{"compound": "ordered Ga0.25In0.75N", "space_group": "P-43m", "system": "neutral In vacancy defect, supercell of 32 atoms", "method": "PBE", "net magnetic moment of the simulation cell (spin only) [μ_B]": 3.001, "max. atomic spin moment ms [μ_B]": 0.464}
{"compound": "BaSr2Ti3O9", "space_group": "P-3m1", "system": "Ru substituting for Ti (site 2 of 2), 1 in 6", "method": "PBE", "remark": "doubtful: the moment doesn't fit the electron count, so bands are partly filled on this k-mesh", "net magnetic moment of the simulation cell (spin only) [μ_B]": 0.500, "max. atomic spin moment ms [μ_B]": 0.347}
{"compound": "ordered GaTe0.25Se0.75", "space_group": "P3m1", "system": "Se-site Cl (site 2 of 3), 1 of 12 replaced", "method": "PBE", "remark": "doubtful", "net magnetic moment of the simulation cell (spin only) [μ_B]": 0.000, "max. atomic spin moment ms [μ_B]": 0.000}
{"compound": "ordered Ge0.25Si0.75", "space_group": "P3m1", "system": "neutral Ge vacancy defect (site 1 of 3), supercell of 48 atoms", "method": "AM05", "remark": "doubtful", "net magnetic moment of the simulation cell (spin only) [μ_B]": 0.110, "max. atomic spin moment ms [μ_B]": 0.019}
{"compound": "zinc-blende AlN", "system": "N-site C, 1 of 16 replaced", "method": "PBEsol", "net magnetic moment of the simulation cell (spin only) [μ_B]": 0.998, "max. atomic spin moment ms [μ_B]": 0.260}
{"compound": "nitratine (NaNO3)", "space_group": "R-3c", "system": "neutral Na vacancy, 40-atom cell", "method": "revPBE+D3(BJ)", "net magnetic moment of the simulation cell (spin only) [μ_B]": 0.997, "max. atomic spin moment ms [μ_B]": 0.036}
{"compound": "ordered K1.5Na0.5CrO4", "space_group": "P-3m1", "system": "O-site Br (2-fold site), 4.17% Br-doped", "method": "PBEsol", "net magnetic moment of the simulation cell (spin only) [μ_B]": 1.001, "max. atomic spin moment ms [μ_B]": 0.793}
{"compound": "cubic SrF2", "space_group": "Fm-3m", "system": "Na substituting for Sr, 1 in 8", "method": "LDA", "net magnetic moment of the simulation cell (spin only) [μ_B]": 1, "max. atomic spin moment ms [μ_B]": 0.075}